DFT results

Within r2SCAN meta-GGA, neutral V<sub>Co</sub> in rhombohedral Y<sub>2</sub>CoNiO<sub>6</sub> (R-3, No. 148) (40-atom host supercell) is found to have a net spin moment of the cell of 7.001 μB and a largest spin moment on one atom of 1.512 μB.
Within HSEsol, AgCu2Al (Pmmn) is found to have a density of states within about 0.2 eV of the Fermi level of 0.273 states/eV per atom.